First-principles data

Within DFT-LDA, the N_O defect in Sr2CoO2Br2 [I4/mmm] (1 of 10 replaced) is found to have an average DOS within approximately ±0.4 eV of the Fermi level of 0.566 states/eV per atom, a degree of spin polarisation around EF of -76.72 %, a net spin magnetisation per cell of 12.04 μ_B and a largest single-site spin moment (m_max) of 2.017 μ_B.
Within r2SCAN meta-GGA, the Zn_Ag^0 defect (11-fold site) in MgAg5Zn [P4/mmm] (28-atom supercell) is found to have a mean outward relaxation of the nearest neighbours around the defect of -0.024 Å and a maximum host-atom displacement Δr_max of 0.071 Å.
A (10-10)-oriented surface of LaScNiP2 [P63mc] (3.5 Å thin film) was studied in HSE06 hybrid DFT, where its calculated direct band gap equals 0.395 eV.
Within HSE06 hybrid DFT, SnGe4C [Cm] is found to have an average DOS within approximately ±0.2 eV of the Fermi level of 0.075 states/eV per atom.
Within r2SCAN meta-GGA, the V_Ru^0 defect in CaRuB [P4/nmm] (24-atom supercell) is found to have an average DOS within approximately ±0.4 eV of the Fermi level of 0.527 states/eV per atom.
The La_Y defect in Y4ScSe4 [I4/m] (1 of 16 replaced) was studied in HSE06 hybrid DFT, where its average DOS within approximately ±0.4 eV of the Fermi level equals 0.541 states/eV per atom.
Within SevenNet-l3i5 (machine-learned potential), HfInSe2 [R3m] is found to have an E_f of -0.95 eV atom⁻¹.
Within PET-MAD-S 1.6 (machine-learned potential), antifluorite beryllium carbide is found to have a B0 of 177 GPa.
Within r²SCAN+D4, a (010)-oriented surface of Ba2AuN2 [C2/c] (8.5 Å thin film) (remark: doubtful: the gap is so narrow that the bands may be crossed or inverted) is found to have a calculated band-gap energy of 0.02 eV.
Within r2SCAN meta-GGA, ordered Zn0.5Cd0.5SnAs2 [P1] is found to have a V/N of 26.8 Å³/atom.
SrTiSn3 [P63/mmc] was studied in DFT (PBEsol), where its C33 equals 91.81 GPa, its C44 equals 29.64 GPa, its Poisson's ratio (Hill) equals 0.306, its polycrystalline P-wave velocity equals 3.945 km s⁻¹, its transverse sound velocity vt of the polycrystalline aggregate equals 2.087 km s⁻¹ and its elastic Debye temperature θD equals 235.5 K.
The V_Cr^0 defect in Cr3GaTiSe8 [R3m] (26-atom supercell) was studied in r2SCAN meta-GGA (remark: doubtful: the moment doesn't fit the electron count, so bands are partly filled on this k-mesh), where its net spin magnetisation per cell equals 12.3 μ_B and its largest single-site spin moment (m_max) equals 2.973 μ_B.